DFT results

We ran r2SCAN+rVV10 on a surface Y atom (bonded to 5 O, and to 2 O of the adsorbate; 1.4 Å below the adsorbate-free surface's top heavy atom) beside reacted acetylacetone (enol) (split into C5H7O2 (on Y) and H (on O)) on fluorinated bixbyite Y<sub>2</sub>O<sub>3</sub>(111) with a bridging fluorine density of 3.1 × 10¹⁴ cm⁻² (coverage 0.52 per nm²) (remark: other products may be lower) and found that its minimum bond distance r<sub>min</sub>(Y–O) is 2.18 Å, its distance from Y to its farthest bonded O neighbor is 2.48 Å, its smallest r(Y–O) to the adsorbed species is 2.30 Å and its maximum bond length r<sub>max</sub>(Y–O_ads) is 2.59 Å.